Crystal, System, Method, Remark, "log10(equilibrium coverage) of the molecularly adsorbed species at 250 °C, as a fraction of sites and with reactions neglected"
amorphous SiO2 with 4.1 OH per nm², "tricarbonyl(1,3-cyclohexadiene)ruthenium adsorbed on a full inhibitor layer of trimethoxy(propyl)silane (bound by Si(nPr)(OMe)3 + H* → SiC5H13O2* + CH4O; 2.8 per nm²), 1.45 nm² cell, gas at 10 Pa", transition-state theory on rev-vdW-DF2//r2SCAN+rVV10, not checked against measurements; one patch of a glass that a learned potential made; the slab has a lower form; with estimated vibrations, -9.9